compound, space group, system, theory, remark, result, measured
Fe2Ni3Au, P4/mmm, -, DFT (r2SCAN), doubtful: it relaxed to a cell whose proportions differ from the given one's by over 8%, C13 181.5 GPa; C33 190.9 GPa; C44 90.95 GPa; maximum spin magnetic moment on a single atom 3.148 μ_B; Poisson's ratio (Voigt–Reuss–Hill average) 0.402; aggregate compressional wave velocity VP 4.640 km s⁻¹, -
Sn4S6TeSe, P1, -, SevenNet-l3i5+D3(BJ) (machine-learned potential), -, volume per atom 25.3 Å³ per atom, -
SrLaCu2As2, P-3m1, -, vdW-DF3-opt2, -, volume per atom 21.6 Å³ per atom, -
InGaPSb, R3m, -, PET-OMat-S (machine-learned potential), without LO-TO splitting, top zone-centre optical mode 304 cm-1, -
TaCu2Al, P4/mmm, -, SevenNet-l3i5 (machine-learned potential), -, lowest zone-centre optic mode frequency (negative when imaginary) 96.34 cm-1, -
Li2MgIr3Ni3Ga3, Imm2, -, DFT (PBEsol), -, aggregate compressional wave velocity VP 4.958 km s⁻¹; transverse sound velocity vt of the polycrystalline aggregate 2.630 km s⁻¹; Debye temperature from elastic constants 377.9 K, -
PtNiGeSi, Pmm2, at 5 GPa, HSEsol, -, volume per atom 13.1 Å³ per atom, -
GaAl2BP4, P3m1, +0.5% biaxial strain in the (0001) plane, hybrid DFT (HSE06), -, calculated VBM–CBM gap 1.53 eV, -
Ba2SrSc, Pmmm, -, DFT (PBEsol), -, lowest zone-centre optic mode frequency (negative when imaginary) 27.00 cm-1, -
Na3AgTe, P63/m, -, hybrid DFT (HSE06), -, volume per atom 29.9 Å³ per atom, -
RbYIn2Br6, R3, -, DFT-LDA, doubtful: it includes the strain energy of another functional's geometry, ΔHf -1.59 eV per atom, -
Zr2As, P-62m, -, BEEF-vdW, -, volume per atom 20.1 Å³ per atom, -
Heusler Co2MnGa, Fm-3m, +1% biaxial strain in the (111) plane, DFT (PBEsol), -, lowest zone-centre optic mode frequency (negative when imaginary) 223.1 cm-1, -
ZrPbO4, I-4m2, -, DD-RSH-CAM, -, calculated VBM–CBM gap 3.55 eV, -
Ca2CuPt3, R-3m, -, DFT (PBEsol), -, bulk modulus 132 GPa, -
HfZrSnS6, R3, -, vdW-DF3-opt1, -, volume per atom 22.5 Å³ per atom, -
Cu2CaSiS4, I-42m, -, DFT-LDA, -, calculated VBM–CBM gap 1.64 eV, -
ordered Cs1.5K0.5S, P-4m2, -, DFT (r2SCAN), -, static dielectric constant ε0 7.2, -
LiHg2BSe4, I-4, (001)-plane biaxial strain: +3%, r2SCAN+D3(BJ)-ATM, -, calculated VBM–CBM gap 0.79 eV, -
LaTaAs, P4/nmm, -, DFT (PBEsol), -, C11 128.2 GPa; C12 143.1 GPa; C13 55.55 GPa; C33 137.3 GPa; C44 42.46 GPa; Drude plasma energy ħω_p averaged over directions 3.670 eV, -
Ba2CuAg, R3m, -, DFT (PBEsol), -, bulk modulus 18 GPa, -
MnCo2Sn, Fm-3m, +3.38% shear strain between [110] and [001], DFT (r2SCAN), -, DOS within ~0.2 eV of EF 0.435 states/eV per atom; average vF 4.827 10⁵ m/s; spin polarization near EF 18.17 %; maximum spin magnetic moment on a single atom 3.456 μ_B; energy difference ΔE with respect to the unstrained lattice 5.650 meV per atom; shearing stress (τ) 4.137 GPa, "unstrained MnCo2Sn (L2_1, Fm-3m): ordered moment 3.6 μB (for Mn)"
zinc-blende BeS, F-43m, -, DFT (r2SCAN), -, volume per atom 14.5 Å³ per atom, -
Ga2SbSe4, I4/m, -, hybrid DFT (HSE06), -, ΔHf -0.41 eV per atom, -